Calculated properties

derived from the RPA on the spins' coupling (on r2SCAN+U's orbitals) predicts that orthorhombic MnFe2O4 (manganese ferrite) (Imma) has a magnitude of the RPA energy difference between FM and the most stable non-FM spin configuration of 270 meV per magnetic atom.
derived from the RPA on the spins' coupling (on r2SCAN+U's orbitals) gives ilmenite CoMnO3 a magnitude of the RPA energy difference between FM and the most stable non-FM spin configuration of 84 meV per magnetic atom.